DFT results

formula	space group	case	functional	remark	result
Co on the Sc site at the Σ3 (112)[1-10] symmetric tilt GB in L1_2 Al3Sc	-	with 1.22 solute atoms per square nanometre	r2SCAN	the functionals differ on the solute's moment	cobalt solute magnetic moment 0.45 μB
amorphous As2Se3	-	one NO molecule, at one cell's bottleneck, centred 1.83 Å from the nearest atom of the undisturbed glass, closest contact N to Se 2.56 Å, at the transition state	r2SCAN+rVV10	a learned potential made the glass; the search can miss sites where the gas takes an electron or reacts; a lower path may be missing	molecular Bader charge -0.25 e; spin moment on the molecule normalized to the free-molecule value 0.91; separation of the bonded atoms in the molecule 1.185 Å; maximum atomic displacement of the glass 1.18 Å; glass deformation energy E_def 0.67 eV
isolated slab with 8 metal-atom layers built from bulk ferroelectric Pca21 HfO2 in the (101) orientation	-	polar direction c, strained -1.5% along both in-plane directions, no surface passivation	LDA on r2SCAN+rVV10 geometries	not checked against measurements; includes the effect of the field from its faces' net charge; it may have no barrier to the lower form; only metastable	(E_slab − N·E_bulk)/(2A), with E_bulk at the same strain as the slab 2.285 J/m^2; formation energy from unstrained monoclinic (P21/c) bulk 679.2 meV per cation
amorphous InGaZnO4 surface at a coverage of 6.9 OH per nm²	-	Hf atom (in Cl2HHfO; bonded to O and 2 Cl, and to 3 O of the surface) of the adsorbed product of the step O-HfCl3* + H2O → O-HfCl2(OH)* + HCl (earlier: HfCl4 binds at O-H and loses Cl as HCl), surface coverage 0.86 nm⁻²	r2SCAN ΔSCF on r2SCAN+rVV10 geometries	its lab check passed, but had no case like this; one small patch, and a learned potential made the glass; the surface is metastable, as it has a lower form; its calibration, in a metal, may not carry over; the product may have lower forms; less sure for a transition metal in a compound	Hf 4f7/2 BE (vs. E_vac of the adsorbate-free surface, one-point calibration to experiment) 21.12 eV
substitutional chlorine impurity (Cl_O) in amorphous In-Ga-Zn-O of composition In:Ga:Zn = 5:1:6	-	oxygen position formerly bound to gallium (1.82 Å) and indium (2.13, 2.19 Å), electron chemical potential at the CBM, atomic references ½Cl2 and ½O2	HSE06 (relaxed in HSE06)	a learned potential made the glass; not checked against measurements; one site in one model; the ion has left its site, so it's more like an interstitial near a neutral vacancy; includes a lasting rearrangement of the glass	formation energy at charge -1 3.77 eV
P grain-boundary diffusion in the (11-22)[1-100] symmetric tilt GB of HCP Ru	-	-	RPBE	the same calculation in r2SCAN missed its lab check	activation energy Q for diffusion parallel to [1-100], incl. any defect formation 3.03 eV; activation energy Q for diffusion parallel to [11-2-3], incl. any defect formation 2.50 eV; minimum activation energy over directions, referenced to bulk diffusion -0.85 eV; activation energy of the triple product sδD_gb minus that of bulk diffusion (easiest direction) -1.46 eV
4H-SiC	P63mc	N–Mg complex (N_C–Mg_Si), 4H polytype, charge 0, spin 1/2, on the hexagonal site of C and the quasi-cubic site of Si, about C1 symmetry, nucleus: Si with 4 C at 1.85 to 1.89 Å, 1.85 Å from the atom with the most spin	r2SCAN on HSE06 geometries	-	spin-up minus spin-down electron count in the atom's Voronoi cell -0.002 electrons
Co impurity in a Σ7 [-111](321) symmetric tilt boundary of FCC Ir	-	Ir-site substitution, solute areal density 3.62 nm⁻²	PBEsol	-	cobalt solute magnetic moment 1.30 μB
densified amorphous SiO2 network	-	reaction Si-O + HCl → Si-Cl + H-O of one molecule with one Si-O bond, at a typical Si–O–Si linkage of 124°, breaking bond 1.63 Å, target Si bonded to 4 O, leaving O to 2 Si	r2SCAN+rVV10	this method missed its lab check on reaction energies; the glass is a bond-switching model; the attacked bond doesn't fully break	reaction energy ΔE referenced to the isolated molecule and the bare glass, negative if favorable 1.79 eV
gaseous Mo(NH2)4	-	-	ωB97M-V//ωB97X-D3(BJ)	-	multiplicity of the electronic ground state 1
heavily carbon-doped AlP (F-43m, 1.5×10²¹ dopant atoms/cm³ on 6.25% of the aluminum sites)	-	periodic neutral impurities, r2SCAN lattice of the undoped host, spin-orbit coupling neglected	r2SCAN	not checked against measurements	CBM weight on C 4.8 %; CB edge exchange splitting (minority spin minus majority spin) 0.045 eV
amorphous Si30B8O72 (borosilicate glass, 4 B : 15 Si)	-	reaction B-O + HCl → B-Cl + H-O of one molecule with one B-O bond, for one 1.36 Å B–O bond chosen for a low-energy transition state, attacked B bonded to 3 O, leaving O bonded to 1 B and 1 Si with a bond angle of 138°	r2SCAN+rVV10	this method missed its lab check on reaction energies; the glass is a bond-switching model; the attacked bond doesn't fully break	ΔG of reaction at 25 °C, 1 bar per gas 0.60 eV; ΔG of reaction at 400 °C, 1 bar per gas 1.19 eV; ΔG of reaction at 900 °C, 1 bar per gas 1.93 eV
beta-Si3N4	-	vacancy–Ti complex (V_N–Ti_Si), 3-fold Si-coordinated N site, mean distance 1.73 Å, total magnetic moment 1 μB for q = 0 and 0 μB for q = -1	DD-r2SCAN	-	transition level ε(−1/0) measured from the VBM 3.43 eV; transition level ε(−1/0) measured down from the CBM 3.52 eV
the aqueous conversion of [Cu(C3H4N2)2(OH)(H2O)2]⁺ (square pyramidal, doublet, ligand bound by 2 ring N, protonated at ring N ×2) to [Cu(C3H4N2)2(OH)(H2O)]⁺ (square planar, doublet, ligand bound by 2 ring N, protonated at ring N ×2)	-	balanced by liquid water; ligand, in any protonation state: imidazole	PBE0-D3(BJ)/SMD//B3LYP-D4 with no outer waters	not checked against measurements	standard free energy change ΔG° at 25 °C -1.2 kJ mol⁻¹
In-Ga-Zn oxide (amorphous, 3:2:1 metal atomic ratio)	-	Zn atom (bonded to 4 O; to 5 O without the defect; 2.29 Å from the defect) at an O vacancy (charge +2; the missing O was bonded to 1 In, 1 Ga and 2 Zn; nearest metals In at 2.2 Å, Zn at 2.3 Å, Ga at 2.5 Å, Zn at 2.6 Å and In at 3.6 Å)	HSE06 on r2SCAN geometries	such values missed their lab check; a learned potential made the glass; includes a lasting rearrangement of the glass	QCC C_Q for Zn-67 18.3 MHz
In-Ga-Zn oxide (amorphous, 2:3:1 metal atomic ratio)	-	O atom (neighbours Ga at 1.87 Å (which has 6 O), In at 2.08 Å (6 O), In at 2.12 Å (5 O); 3.84 Å from the defect) at an O vacancy (charge +2; the missing O was bonded to 2 In and 2 Zn; nearest metals In at 1.8 Å, Zn at 2.0 Å, Zn at 2.3 Å, In at 3.0 Å and Ga at 3.3 Å)	r2SCAN ΔSCF	not checked against measurements; a learned potential made the glass; without the cell's charged background, about 0.2 eV higher per unit of positive charge	ΔBE(O 1s) relative to the O mean in the defect-free film -0.71 eV
intermediate of the gas-phase ligand exchange Rh(EtCp)(CO)2 + AlCl3 → RhCl(CO)2 + Al(EtCp)Cl2	-	singlet state, after bond formation but before bond cleavage	ωB97X-D3(BJ)	-	S − S(separated reactants) at 298 K and 1 bar -178.2 J/(mol K); Σq_Hirshfeld (atoms of reactant 1) 0.24 e
CH3 adsorbed on Mo(321) precovered with 1.2 PhEt per nm²	-	1.67 nm² cell, PhEt: ethylbenzene	optB88-vdW//rev-vdW-DF2	the same calculation in rev-vdW-DF2 missed its lab check on clean surfaces; the clean surface's cell may differ in width	shift in adsorption energy vs. the clean surface (positive if weaker) 0.01 eV
polar orthorhombic (Pca21) ZrO2 with Ce on 12.5% of the cation sites	-	Zr28Ce4O64 SQS (one configuration), (111) film strained biaxially by -2%, collective polarization reversal, anions crossing the cation planes, Pbcm-mediated	PBEsol	not checked against measurements	energy barrier for polarization reversal 125.7 meV per formula unit; energy of the switched state relative to the initial state, with the dopant sites unchanged 6.6 meV per formula unit; Ps along c (ΔP/2) 70.3 μC cm⁻²
cubic In4AsP3	P-43m	Pd interstitial, ordered alloy	HSE06	a lower state may be missing; this method missed its lab check	highest stable charge q 1 e; minimum stable charge state 0.00 e
dissociation of adsorbed Al(CH3CH(CH2)CH3)3 into adsorbed Al(CH3CH(CH2)CH3)2 and CH3CH(CH2)CH3 on Al/Ru-terminated RuAl(110)	-	-	rev-vdW-DF2	-	dTS(Al-C), breaking bond 3.21 Å; ν_imag of the transition state (magnitude, slab frozen) 103 cm-1; net adsorbate charge at the transition state from Bader analysis 0.27 e; ZPE(TS) − ZPE(reactant state) -0.06 eV
gas-phase abstraction Mo((CH3)3CN)2Cl2 + SiH3 → Mo((CH3)3CN)2Cl + SiH3Cl	-	-	transition-state theory with Eckart tunneling on r2SCAN-D4//ωB97X-D3(BJ)	not checked against measurements; overstated, as the saddle lies below the reactants	log₁₀[k∞(100 °C)/(cm³ molec⁻¹ s⁻¹)] -10.5; log₁₀[k∞(200 °C)/(cm³ molec⁻¹ s⁻¹)] -11.2; log₁₀[k∞(300 °C)/(cm³ molec⁻¹ s⁻¹)] -11.6; log₁₀[k∞(400 °C)/(cm³ molec⁻¹ s⁻¹)] -11.9
amorphous fluorinated silicon oxide (SiOF) with 7 at.% fluorine (simulation cell Si36F8O68)	-	reaction Si-F + H2S → Si-SH + HF of one molecule with one Si-F bond, average of 3 typical bonds	r2SCAN+rVV10	barely checked against measurements; the glass is a bond-switching model; probably about 0.2 eV too low, to judge by coupled cluster on molecules	ΔE‡ (relative to the separated gas molecule and glass) 1.74 eV; energy barrier relative to the most stable pre-reaction complex at the bond 1.81 eV
ZnSe	-	P-for-Se substitution, charge state -1	r2SCAN	-	Zn Bader charge (mean of 4 atoms, 2.3 Å from defect centre) 0.73 e; Se Bader charge (mean of 11 atoms, 4.0 Å from defect centre) -0.80 e
TiN(111), with a full layer of NH in the places of the next N	-	O atom (in HO2; bonded to H and O, and to Ti of the surface; donating an H bond to N) of reacted O3 (split into HO2 (with H from the slab, on Ti) and O (on Ti)), coverage 1.08 per nm²	RPBE ΔSCF on r2SCAN+rVV10 geometries	its lab check passed, but had no case like this; an idealized termination; other products may be lower	binding energy of the O 1s photoemission line (zero at the Fermi level, calibrated using one measured line) 532.55 eV
cubic HfC	Fm-3m	vacancy-assisted Sn migration, at a C lattice site with a paired C vacancy, rich limits bounded by the pure elements or by spontaneously forming vacancies, no competing compounds included	optB86b-vdW on r2SCAN geometries	the same calculation in r2SCAN missed its lab check; diffusion in real samples may be far faster	Hf-rich activation energy for diffusion via equilibrium vacancies 3.38 eV; C-rich activation energy for diffusion via equilibrium vacancies 4.80 eV
amorphous Si52N56H16 (a model of Si-rich SiN:H at 13 at.% H concentration)	-	one N2 molecule, lowest-energy site in one cell, centered 2.36 Å from the nearest atom of the pristine glass, shortest contact N–H 2.46 Å	r2SCAN on r2SCAN+rVV10 geometries	not checked against measurements; the glass is a bond-switching model; for the intact gas, which may also react with the glass	binding energy of the dissolved species in the host (free gas as zero, negative if bound) 0.11 eV
cubic Y2O3	-	vacancy–F complex (V_O–F_O), charge 0, spin 1/2, about C1 symmetry, nucleus: Y with 5 O at 2.27 to 2.32 Å, 4.05 Å from the atom with the most spin	HSE06	hardly checked against measurements for such a metal; the orbital term is left out, and may be large; the isotropic part lacks core polarization	A_iso(⁸⁹Y) -41.8 MHz; axial component b of the ⁸⁹Y hyperfine tensor (where A∥ = a + 2b) -2.40 MHz
cleavage of the Ga–As bond by HCl in water for the Ga(OH)2(H2O)-AsH2 cluster model of GaAs	-	extra explicit H2O: 3, etchant: 1 mol/L, preassociated, pathway: metal binds incoming ligand first	ωB97M-V/SMD//B3LYP-D4	this method missed its lab check; the change with temperature is unreliable; the metal has fewer neighbors than in many solids, so may react far more easily than its film; the metal may hold too few waters; ωB97M-V's barriers on metals are below measured ones	Gibbs energy of activation at 80 °C taken as the largest increase from the reactants or any preceding minimum 82.8 kJ mol⁻¹; log10(k_Eyring/s⁻¹) per bond at 80 °C with 1 mol/L pre-associated etchant 0.6
β-phase Ga2O3 (C2/m) at a doping level of 3.2×10²¹ cm⁻³ (Ta substituting for 8.33% of the Ga atoms)	-	ordered array of neutral impurities, 6 nearest-neighbor O, pure host's r2SCAN lattice, local symmetry Cs, spin-orbit coupling neglected	TASK on r2SCAN geometries	not checked against measurements; dopant states pin the Fermi level, so the carrier count is an estimate	lowest majority-spin CBM sublevel shift (doped minus undoped) -0.127 eV; majority-spin spectral weight of the lowest CBM sublevel 60 %; shift of the second-lowest majority-spin component of the split CBM relative to the undoped CBM 0.292 eV; share of spectral weight in the second-lowest sublevel of the split CBM, majority spin 36 %
aqueous cleavage of the Si-O bond of Si(OH)3-OC(O)CH3 (a cluster model of deposited SiO2) by HF	-	3 additional explicit H₂O, etchant at 1 mol L⁻¹, associative reaction path	PBE0-D3(BJ)/SMD//B3LYP-D4	this method missed its lab check	Gibbs energy of activation at 25 °C taken as the largest increase from the reactants or any preceding minimum 40.2 kJ mol⁻¹; log10(k_Eyring/s⁻¹) per bond at 25 °C with 1 mol/L etchant 5.8
GaN	-	Li–B complex (Li_Ga–B_Ga), net magnetization 1 μB (q = +1), 0 μB (q = 0), metastable geometry for q = 0	HSE06	the same atoms are lower as another defect; from an extrapolated curve; such barriers missed their lab check, and real ones can be far lower	Eb,p (classical, CC diagram, q = 0 before capture) 0.03 eV